First-principles data

r²SCAN gives a (120)-oriented surface of ordered In<sub>0.5</sub>Al<sub>0.5</sub>N (Pna2<sub>1</sub>) a surface energy γ of 1.87 J/m2.